Computed values

Compound & Symmetry & Case & Method & Remark & Result \\
\hline
MnCdTe$_2$ & P3m1 & - & MACE-MPA-0 (machine-learned potential) & not the ground state & ΔH$_f$ -0.3 eV per atom \\
ordered Hf$_{0.5}$Ti$_{0.5}$Si$_2$ & F222 & (110) face, 8.4 Å film & r2SCAN meta-GGA & - & work function φ 4.1 eV \\
ordered W$_{0.5}$Mo$_{0.5}$N & P-6m2 & (11-20) face, 8.5 Å film & GGA-PBE & doubtful: it includes the strain energy of another functional's geometry & surface energy per unit area 1.7 J m⁻² \\
Al$_2$In$_3$As$_4$Sb & P1 & In-site Ge (Ge$_{\mathrm{In}}$) (site 1 of 3), 1 in 9 & PET-OMAD-S (machine-learned potential) & - & substitution energy E$_{sub}$ 0.7 eV \\